Relaxed structures from a DFT study of a free-standing (10-10) film of 3 cation layers cut from α (corundum, R-3c) Ga2O3; indexed on a 5.0 × 5.0 × 13.4 Å cell, bare

They can include metastable forms, forms that only their symmetry keeps from distorting, and reference structures, such as a clean host or a free molecule. Many lattices were held, and may come from another functional. Learned potentials proposed many of the starting structures, and made any amorphous part.

A film (12 Ga and 18 O atoms), relaxed in r2SCAN+rVV10:
30
Lattice="4.9907 0 0 0 13.4373 0 0 0 18.5" pbc="T T F"
O 4.522 8.837 7.006
O 3.143 6.566 7.087
O 1.84 13.319 7.475
O 0.506 5.281 7.688
Ga 2.826 8.396 7.698
O 2.091 10.215 7.734
O 4.54 11.867 7.743
Ga 4.879 6.953 7.946
Ga 2.385 1.736 8.016
Ga 2.259 5.229 7.998
Ga 0.257 10.029 8.186
Ga 2.771 11.857 8.169
O 2.946 3.473 8.331
O 0.614 1.917 8.424
Ga 0.203 13.433 8.526
O 1.355 7.894 8.751
O 3.518 0.766 9.142
O 3.883 7.845 9.313
O 2.413 5.459 10.001
O 0.183 10.457 9.953
O 2.678 11.811 10.178
Ga 0.469 2.115 10.321
Ga 3.082 3.752 10.279
Ga 2.422 7.331 10.263
O 0.608 0.191 10.447
Ga 2.46 0.211 10.559
Ga 1.784 10.174 10.65
O 2.245 2.149 10.973
O 4.7 3.552 10.999
O 2.217 8.672 11.494

A film (12 Ga and 18 O atoms), relaxed in r2SCAN+rVV10:
30
Lattice="4.9907 0 0 0 13.4373 0 0 0 18.5" pbc="T T F"
O 3.801 12.358 6.987
O 2.001 9.669 7.072
O 1.338 5.725 7.36
O 3.617 3.235 7.633
Ga 2.586 11.253 7.693
O 0.714 1.397 7.853
Ga 2.629 4.781 8.143
Ga 2.407 1.902 8.152
Ga 4.888 13.146 8.164
Ga 2.651 8.688 8.42
O 4.469 8.294 8.493
Ga 0.34 6.667 8.567
O 1.326 12.182 8.808
Ga 4.845 2.738 9.049
O 3.543 0.785 9.072
O 1.595 3.456 9.192
O 3.933 5.563 9.225
O 1.776 7.464 9.522
O 3.188 10.31 9.463
Ga 4.639 9.223 10.292
Ga 2.012 11.432 10.515
O 4.015 2.706 10.697
Ga 2.997 6.555 10.713
Ga 3.098 0.893 10.99
Ga 2.297 3.505 11.1
O 0.779 10.309 11.104
O 4.085 7.826 11.287
O 3.104 12.591 11.355
O 1.653 1.862 11.494
O 2.126 5.211 11.513

A film (12 Ga and 18 O atoms), relaxed in r2SCAN+rVV10:
30
Lattice="4.9907 0 0 0 13.4373 0 0 0 18.4" pbc="T T F"
O 3.764 7.666 6.99
O 2.329 1.692 7.135
O 1.91 4.956 7.118
O 0.332 10.339 7.267
Ga 1.612 3.282 7.638
Ga 2.798 6.373 7.75
Ga 3.87 1.157 7.86
Ga 4.126 9.176 7.896
O 4.825 2.778 8.085
Ga 1.114 11.481 8.347
O 4.843 13.094 8.293
O 2.739 10.291 8.782
O 1.624 7.422 8.873
O 3.816 5.614 9.314
O 1.626 3.565 9.672
O 3.582 1.278 9.815
O 4.273 8.402 9.755
Ga 0.182 6.785 9.878
Ga 2.424 8.716 9.942
O 1.558 12.313 9.925
Ga 4.841 2.895 9.987
Ga 4.968 13.312 10.268
Ga 2.556 5.009 10.539
Ga 2.382 2.16 10.824
Ga 2.765 11.214 10.827
O 0.745 1.492 11.067
O 1.207 5.99 11.188
O 3.598 3.562 11.279
O 2.057 9.664 11.41
O 4.075 12.245 11.406

A film (12 Ga and 18 O atoms), relaxed in r2SCAN+rVV10:
30
Lattice="4.9907 0 0 0 13.4373 0 0 0 20.3" pbc="T T F"
O 3.289 3.876 7.015
O 2.062 9.08 7.447
O 3.157 12.18 7.666
Ga 3.084 2.426 8.018
Ga 2.152 10.765 7.969
Ga 2.889 4.996 8.377
O 1.781 6.405 8.394
O 1.789 1.186 8.452
O 4.322 1.334 8.806
Ga 2.66 8.054 8.804
Ga 3.104 13.351 9.033
O 4.538 8.148 9.056
O 0.677 11.254 9.103
O 2.333 3.501 9.574
O 4.342 5.22 9.575
Ga 0.8 2.128 9.717
Ga 4.696 9.855 9.787
Ga 0.453 6.674 9.86
O 2.92 10.143 9.851
O 2.028 7.597 10.587
Ga 1.781 11.358 10.704
O 2.574 12.947 10.75
Ga 3.68 3.976 10.951
O 4.966 2.743 11.168
O 0.581 10.115 11.495
O 4.796 7.181 11.665
Ga 1.091 8.442 12.117
O 2.822 4.963 12.16
Ga 3.108 6.716 12.206
O 2.342 7.961 13.285

A film (12 Ga and 18 O atoms), relaxed in r2SCAN+rVV10:
30
Lattice="4.9907 0 0 0 13.4373 0 0 0 19.3" pbc="T T F"
O 2.598 12.429 7.016
O 3.701 3.372 7.463
O 1.446 5.859 7.681
O 4.145 7.619 7.786
O 1.461 9.269 7.91
Ga 2.336 7.498 8.031
Ga 2.289 10.952 7.992
Ga 2.469 4.402 8.282
Ga 2.29 0.177 8.354
O 0.519 0.701 8.46
Ga 4.715 2.384 8.593
Ga 4.843 9.071 8.92
O 3.843 10.57 8.963
Ga 0.01 6.437 9.14
O 1.208 3.4 9.282
O 3.264 1.358 9.435
O 3.715 5.201 9.616
O 1.721 12.069 9.565
O 1.64 7.242 9.734
O 4.332 7.98 10.324
Ga 0.249 13.267 10.28
Ga 2.095 2.292 10.655
Ga 2.99 11.116 10.71
Ga 2.654 8.027 11.174
O 0.876 1.177 11.266
O 2.083 9.717 11.331
O 4.153 12.294 11.287
Ga 3.083 5.12 11.413
O 2.983 3.412 11.736
O 2.726 6.591 12.284

A film (12 Ga and 18 O atoms), relaxed in r2SCAN+rVV10:
30
Lattice="4.9907 0 0 0 13.4373 0 0 0 18.5" pbc="T T F"
O 1.942 5.609 6.992
O 3.059 12.31 6.987
O 4.208 3.271 7.452
O 0.797 9.972 7.462
Ga 2.813 4.271 7.82
Ga 2.191 10.975 7.823
Ga 2.413 0.176 8.011
O 0.687 0.732 7.966
Ga 2.578 6.906 8.03
O 4.309 7.452 7.99
Ga 0.137 2.359 8.684
Ga 4.867 9.077 8.708
O 1.688 3.424 9.089
O 3.315 10.144 9.104
O 3.465 1.118 9.235
O 1.53 7.842 9.262
O 3.308 5.536 9.407
O 1.68 12.253 9.396
Ga 4.859 6.599 9.811
Ga 0.129 13.32 9.792
O 0.686 1.509 10.506
Ga 2.416 2.057 10.464
O 4.309 8.226 10.532
Ga 2.583 8.782 10.488
Ga 2.183 4.691 10.679
Ga 2.804 11.421 10.678
O 0.788 5.69 11.045
O 4.198 12.425 11.038
O 3.053 3.351 11.505
O 1.937 10.085 11.513
